We ran hybrid DFT (HSE06) on YCo2Sn (space group Fm-3m, No. 225) (remark: doubtful; without LO-TO splitting) and found that its highest Γ-point phonon frequency is 209 1/cm.
We ran MS1 on Al4SbN3 (space group P2_1, No. 4) and found that its volume is 14.4 Å^3/atom.
When CdHg2In3Sb3O3 (space group Cm) is calculated with r2SCAN+rVV10, the ΔEf is -0.39 eV atom⁻¹.
When LaCoIrGe2 (space group I-4m2, No. 119) is calculated with SevenNet-0 (machine-learned potential) (remark: without LO-TO splitting), the highest Γ-point phonon frequency is 220 1/cm.
We ran PBEsol+SOC on PtZn2 (space group P-3m1, No. 164) and found that its theoretical bandgap is 0.00 eV.
When CaRhNiSi2 (space group I-4m2, No. 119) (-1.2% strain applied along the [110] axis) is calculated with hybrid DFT (HSE06), the volume is 15.7 Å^3/atom.
We ran DFT-PBEsol on MgTaAu2 (space group I4/mmm, No. 139) (lattice parameters set to MgTaIr2 values) and found that its theoretical bandgap is 0.00 eV.
We ran B3PW91 on Rb2YBiTe4 (space group P2/m, No. 10) and found that its theoretical direct band gap is 2.604 eV.
We ran DFT-PBEsol on Pd5Al (space group P4/mmm, No. 123) and found that its ρ(300 K) is 11.0 micro-ohm cm.
When Ca2InO3F (space group P4/nmm, No. 129) is calculated with SevenNet-0 (machine-learned potential), the lowest optical-branch frequency at the BZ center (negative for an imaginary mode) is -156.9 1/cm.
When RuAu (space group P4/nmm, No. 129) is calculated with DFT (r2SCAN), the density of states within about 0.2 eV of the Fermi energy is 0.809 states/eV per atom, the average Fermi velocity is 4.198 10⁵ m/s, the shear modulus (VRH average) is 67.62 GPa, the VRH-averaged elastic modulus E is 182.2 GPa, the elastic constant C11 is 370.8 GPa and the elastic constant C12 is 116.4 GPa.
When Hg5S2Se3 (space group I-4m2, No. 119) is calculated with PET-OMat-S (machine-learned potential), the shear modulus (VRH average) is 15.13 GPa, the VRH-averaged elastic modulus E is 40.62 GPa, the elastic constant C11 is 69.00 GPa, the elastic constant C12 is 21.62 GPa, the elastic constant C13 is 37.55 GPa and the elastic constant C33 is 54.28 GPa.